Computed values

r2SCAN gives Ta at the Σ5 (310)[001] symmetric tilt grain boundary in fcc Cu (substituting on the most open Cu site, one solute atom per 0.81 nm²) (remark: this method missed its lab check) a segregation energy from a substitutional site in bulk Cu (negative if bound) of -1.10 eV.